DFT results

optB88-vdW gives Ag2 Ge1 S2 Te1 (#44) (remark: doubtful: it includes the strain energy of another functional's geometry) a heat of formation of -0.23 eV/atom.
r²SCAN gives K2 Li2 O4 Pb1 (#12) a heat of formation of -1.65 eV/atom.
HSE predicts that Ag1 W6 (#148) (remark: doubtful: it includes the strain energy of another functional's geometry) has a heat of formation of 0.33 eV/atom.
r2SCAN+rVV10+SOC gives Ge1 Hf4 Si1 (#124) (remark: doubtful: it includes the strain energy of another functional's geometry) a heat of formation of -0.78 eV/atom.